Calculated properties

Calculations on Ag2In2Te3S (C2, No. 5) with AMSET without the carriers' screening of phonons (r2SCAN's bands fitted to HSE06's, with spin-orbit coupling) yield an AMSET carrier mobility at an n-type doping level of 10¹⁹ cm⁻³ and T = 600 K of 191 cm²/Vs. With AMSET without the carriers' screening of phonons (r2SCAN's bands fitted to HSE06's, with spin-orbit coupling), we obtain for Si2Te3 (P6122, No. 178) an AMSET carrier mobility at an n-type doping level of 10¹⁹ cm⁻³ and T = 600 K of 12 cm²/Vs.